GeSi6 (R3m)
functional: TPSS
hole mass (harmonic mean over directions): 0.223 m_e

MgO (P6_3mc)
functional: DFT (r2SCAN)
hole mass (harmonic mean over directions): 1.143 m_e

MgZn5O6 (Cm), -1% uniaxial strain along [100]
functional: DFT (PBEsol)
hole mass (harmonic mean over directions): 0.577 m_e
energy relative to the unstrained cell: 0.467 meV/atom
uniaxial stress, positive in tension: -1.143 GPa

In4Se3S (R3m)
functional: PBE+D3(BJ)
remark: doubtful: the gap is so narrow that the bands may be inverted
hole mass (harmonic mean over directions): 0.076 m_e

ordered Rb0.5Li0.5F (C2/c), +2% uniaxial deformation along [100], cell otherwise fixed
functional: DFT (PBE)
remark: doubtful
hole mass (harmonic mean over directions): 6.143 m_e

gamma-CuBr (F-43m), +1% biaxial strain in the (111) plane
functional: DFT (r2SCAN)
hole mass (harmonic mean over directions): 0.644 m_e
energy relative to the unstrained cell: 0.878 meV/atom
mean in-plane stress, positive in tension: 0.687 GPa
experiment: unstrained CuBr (F-43m): hole mass = 1.4 m_e

CsScOS (Pmm2)
functional: DFT (PBE)
remark: doubtful
hole mass (harmonic mean over directions): 0.829 m_e

Ba3HfTi2O9 (Cmmm)
functional: DFT (r2SCAN)
remark: doubtful
hole mass (harmonic mean over directions): 1.416 m_e